Simulation summary

At the DFT (r2SCAN) level, a Ga atom (bonded to 4 O; 2.76 Å from the defect) at an O vacancy (charge +2; the missing O was bonded to 2 Ga and 1 Zn; nearest metals Zn at 1.7 Å, Ga at 2.6 Å, Ga at 2.8 Å, Ga at 3.6 Å and Ga at 3.7 Å) in low-density amorphous InGaZnO₄ (5.24 g/cm³) (remark: not checked against measurements; a learned potential made the glass; includes a lasting rearrangement of the glass; without the cell's charged background, about 0.2 eV higher per unit of positive charge; with the core hole its sign may differ) shows an initial-state gallium 1s core-electron binding energy minus its mean value in the film without defects of 0.41 eV and an initial-state Ga 1s core-level binding energy shift relative to the same atom in the defect-free structure of 0.28 eV.